Simulation summary

| crystal | symmetry | system | theory | result |
|---|---|---|---|---|
| GaPSe2S2 | P222 | - | HSE06+D3 | calculated electronic band gap 2.5 eV |
| YMgGa | P-62m | (11-21) surface | r2SCAN+rVV10 | surface energy per unit area 1.3 J m-2 |
| SrAl2Sb2O7 | R32 | - | r2SCAN+rVV10 | heat of formation -2.6 eV/atom |
| monoclinic La$_{7}$YCu$_{16}$O$_{32}$ (lanthanum yttrium copper oxide) | No. 5 | (100) surface | DFT-r2SCAN | surface energy per unit area 1.3 J m-2 |
| orthorhombic Ti$_{5}$Ge (titanium germanide) | No. 65 | (010) surface | DFT-r2SCAN | surface energy per unit area 1.6 J m-2 |
| tetragonal CuGa$_{5}$Te$_{8}$ (copper gallium telluride) | No. 111 | - | r2SCAN+rVV10 | ρ 5.72 g cm⁻³; energy relative to competing phases 7 meV/atom; E$_{coh}$ per atom 3.17 eV/atom |
| tetragonal MnIn$_{7}$As$_{8}$S$_{32}$ | No. 82 | - | r2SCANh | calculated electronic band gap 1.3 eV |
| tetragonal MgBeTe$_{2}$ (magnesium beryllium telluride) | No. 122 | - | the study of doping limits (r2SCAN, against HSE06's band edges) | n-type doping limit below the conduction band minimum 0.62 eV; lowest Fermi level attainable by p-type doping, referenced to the VBM -0.29 eV |
| cubic MgNi$_{27}$Si$_{26}$ (magnesium nickel silicide) | No. 221 | - | DFT-r2SCAN | total magnetic moment per atom 0.0 μB per atom |
| orthorhombic ordered BiTe$_{0.5}$S$_{2.5}$ | No. 63 | - | DFT-HSE06 | calculated electronic band gap 0.7 eV |
| beta1-potassium hexafluorouranate(IV) | - | - | r2SCAN+rVV10 | incompressibility 57 GPa |
| monoclinic Sr$_{2}$Zn$_{2}$As$_{3}$ (strontium zinc arsenide) | No. 12 | - | r2SCAN+rVV10 | ρ 5.33 g cm⁻³; energy relative to competing phases -2 meV/atom; E$_{coh}$ per atom 3.31 eV/atom |